Calculated properties

Calculations on one Ag atom adsorbed on two epitaxial Ag monolayers constrained to the in-plane lattice of their W(110) substrate with PBEsol (remark: not checked against measurements; probably depends on the cell's size; the added element's arrangement is assumed) yield a hopping barrier along the easiest diffusion direction of 0.278 eV. With HSE06//r2SCAN+rVV10, we obtain for a single In_ad on Si(111) with all top-layer Si atoms singly H-terminated (remark: the same calculation in r2SCAN+rVV10 missed its lab check on barriers; a lower site between the capping atoms may have been missed; the program warned about an electronic state) a hopping barrier along the easiest diffusion direction of 0.121 eV. With RPBE, we obtain for a single adatom of Ru on Ta(110) with one quarter of its top-layer sites taken by Ni (remark: not checked against measurements; the added element's arrangement is assumed) a hopping barrier along the easiest diffusion direction of 0.947 eV and an E_exch, barrier for swapping with a top-layer atom of 0.258 eV. With RPBE, we obtain for an isolated Ru adatom on the bare TiC(100) surface (remark: the same calculation in r2SCAN+rVV10 missed its lab check on barriers) a hopping barrier along the easiest diffusion direction of 0.465 eV. With RPBE, we obtain for Na_1 on Cu(100) (remark: the same calculation in r2SCAN+rVV10 missed its lab check on barriers) a hopping barrier along the easiest diffusion direction of 0.084 eV. Calculations on a single Nb adatom on bare TiN(111), ending in Ti with rev-vdW-DF2 (remark: the same calculation in r2SCAN+rVV10 missed its lab check on barriers; the program warned about an electronic state) yield a hopping barrier along the easiest diffusion direction of 0.195 eV. With r2SCAN+rVV10, we obtain for a single Ti adatom on graphene (remark: this method missed its lab check on barriers) a hopping barrier along the easiest diffusion direction of 0.328 eV. Calculations on a single P adatom on bare θ-TaN(0001), ending in Ta with RPBE (remark: the same calculation in r2SCAN+rVV10 missed its lab check on barriers) yield a hopping barrier along the easiest diffusion direction of 0.678 eV.